First-principles data

compound	symmetry	system	theory	remark	result
gas-phase dissociation GeH(OMe)2 → GeH(OMe) + OCH3	-	-	B2GP-PLYP-D3(BJ)//ωB97X-D3(BJ)	not checked against measurements	bond dissociation energy at 0 K 2.20 eV
gaseous NbBr5, the monomer of Nb2Br10	-	from the crystal with space group P-1, 1 formula unit per primitive cell	rev-vdW-DF2	-	total dipole moment 0.00 D; lowest ω_harm 33 cm^-1
the gas-phase reaction Si(CH3)3(N(CH3)2) + Si(OH)2(OSiH3)2 → Si(CH3)3(OSi(OH)(OSiH3)2) + HN(CH3)2	-	second reactant: a molecular model of a geminal silanol; surface modeled: silica	r2SCAN-D4//ωB97X-D3(BJ)	not checked against measurements	ΔH_rxn at 298 K -76.4 kJ/mol
t-ZrO₂ (P42/nmc) with 3.12% N on the anion sites and 1.56% compensating O vacancies (per O site)	-	clamped to the polar phase's (001) plane at -2% biaxial strain, in its own lowest orientation, Zr32O61N2 cell	LDA	not checked against measurements	short lattice constant of the pseudocubic cell 4.920 angstrom; middle pseudocubic lattice parameter 5.104 angstrom; longest pseudocubic lattice parameter 5.114 angstrom
single gas-phase pair of neutral Ti and Nb atoms	-	lowest electronic state found, classical scattering by the repulsive part of the potential, by centre-of-mass energy	scalar-relativistic ωB97M-V	not checked against measurements	diffusion cross section at 100 eV 3.73 Å²; diffusion cross section at 300 eV 2.39 Å²; diffusion cross section at 1000 eV 1.32 Å²; diffusion cross section at 3000 eV 0.656 Å²
SiH2I2 adsorbed on Ru(0001), with a full layer of H in fcc hollows	-	coverage 0.99 per nm², intact	r2SCAN+rVV10	not checked against measurements	E_slab+ads − E_slab − E_ads,free -0.52 eV
single Mo adatom on 1 ML pseudomorphic Co/Cu(111)	-	-	PBEsol	the same calculation in r2SCAN+rVV10 missed its lab check on metal adatoms; the added element's arrangement is assumed	energy change on adsorbing an isolated atom on the surface (negative if bound) -5.833 eV
AlNi	Pm-3m, No. 221	H at a vacancy trap on the Ni sublattice, H next to 1 Ni, including the vacancy's formation, H taken from H2 gas, removed Ni referred to the pure element	PBEsol on rescaled r2SCAN geometries	not checked against measurements	E_sol (no ZPE) 1.34 eV; dissolution energy with r2SCAN zero-point correction 1.40 eV
gaseous GaCl2(dmae)	-	name: dichloro(2-dimethylaminoethoxo)gallium	ωB97M-V without VV10//ωB97X-D3(BJ)	not checked against measurements	mean static electronic polarisability 16.6 Å3
reaction SiFCl₂I(g) → SiFCl₂(g) + I(g)	-	-	B2GP-PLYP-D3(BJ)//ωB97X-D3(BJ)	not checked against measurements	bond dissociation energy at 0 K 3.17 eV
unsupported (100) nanosheet of 6 cation layers taken from the θ polymorph of Al₂O₃ (C2/m)	-	indexed on a 11.8 × 2.9 × 5.6 Å cell, 2×1 cell, with 1 H2O taken up on each face per 33 Å² cell	PBEsol on r2SCAN+rVV10 geometries	the same calculation in r2SCAN+rVV10 missed its lab check	specific surface energy (mean of both faces, relative to the crystal and free H2O at 0 K) 0.39 J/m²; adsorption energy per H₂O relative to the bare film (negative if favorable) -0.691 eV
amorphous In-Ga-O with In:Ga = 2:1	-	In atom (bonded to 4 O; to 5 O without the defect; 3.42 Å from the defect) at interstitial H (charge +1; as a hydroxyl; nearest metals Ga at 2.3 Å, Ga at 2.5 Å, In at 2.7 Å, In at 3.1 Å and In at 3.3 Å)	HSE06 on r2SCAN geometries	such values missed their lab check, which had only other elements; a learned potential made the glass; includes a lasting rearrangement of the glass	quadrupole coupling constant C_Q of ¹¹⁵In 311 MHz
amorphous SiO₂ surface bearing 4.1 OH groups per nm²	-	reaction O-H* + Hf(NMe2)4 → O-Hf(NMe2)3* + HNMe2 (Hf(NMe2)4 = tetrakis(dimethylamido)hafnium) at a full inhibitor layer of butylphosphonic acid (bound by BuPO3H2 + OH* → PC4H10O3* + H2O; 3.4 per nm²), less one molecule per cell,, 1.45 nm² cell, gas at 10 Pa	transition-state theory on ωB97M-V//r2SCAN+rVV10	not checked against measurements; a higher saddle may lie on the way; an unconfirmed saddle; one patch of a glass that a learned potential made; the slab has a lower form; with estimated vibrations	log10 of the rate constant from the adsorbed state in s⁻¹ at 250 °C 10.8
HfN	Fm-3m	cleavage on the (110) plane, cut between atomic planes 1.60 Å apart, with Hf and N outermost on both sides	r2SCAN	r2SCAN probably overstates the clean faces' magnetism	largest magnetic moment on any atom after rigid separation by 1.9 Å 0.29 Bohr magnetons; largest magnetic moment on any atom after rigid separation by 2.6 Å 0.40 Bohr magnetons; largest magnetic moment on any atom after rigid separation by 3.6 Å 0.48 Bohr magnetons; largest site magnetic moment with the two halves moved rigidly far apart 0.52 Bohr magnetons
an isolated pair of neutral Sr and Tc atoms	-	lowest electronic state found, relative to the separate atoms	scalar-relativistic ωB97M-V	not checked against measurements	interaction energy at a separation of 2.2 Å 0.284 eV; interaction energy at a separation of 2.4 Å -0.125 eV
bare Mo(110)	-	band of the in-plane vibration of H bonded to three Mo (mixed with the up-and-down vibration of H bonded to three Mo; 4 modes per cell) at the reacting site after the step H2 → H* + H* (H2 dissociates at a bond to H), 1.1 nm² cell	PBEsol	such values missed their lab check in r2SCAN+rVV10; the product may have lower forms	ω_harm (intensity-weighted mean) 811 cm^-1